trigonal In3Te4Tl5 (P3m1)
functional: GGA-PBEsol
energy of mixing from In2Te and Tl2Te in the P-3m1 structure: 4.855 meV/atom